Computed values

α-cristobalite SiO2(101) with 4.9 single silanols per nm², N atom (in C7H14HfN3; bonded to 2 H, N and Hf) of the adsorbed product of the step O-Hf(C5H5)(NMe2)2* + N2H4 → O-Hf(C5H5)(NMe2)(NHNH2)* + HNMe2 (earlier: HfCp(NMe2)3 binds at O-H and loses NMe2 as HNMe2), coverage 0.61 per nm²; HSE06 ΔSCF on r2SCAN+rVV10 geometries (remark: not checked against measurements; the product may have lower forms); chemical shift ΔE_b of the nitrogen 1s binding energy relative to nitrogen bonded to 2 hydrogen atoms and to nitrogen in N₂H₄ vapour 0.80 eV
amorphous In-Zn oxide (In:Zn = 1:5), Zn atom (bonded to 4 O; 3.77 Å from the defect) at an O vacancy with one H 2.7 Å away (charge -1; as H on metal; the missing O was bonded to 4 Zn; the metals nearest to the vacant site are Zn at 1.6 Å, Zn at 1.7 Å, Zn at 1.7 Å, Zn at 2.8 Å and Zn at 3.1 Å); HSE06 on r2SCAN geometries (remark: such values missed their lab check; a learned potential made the glass; metals trap two of the electrons, and in HSE06 such forms are almost never as stable as charge +1); ⁶⁷Zn quadrupole coupling C_Q (eQV_zz/h) 22.2 MHz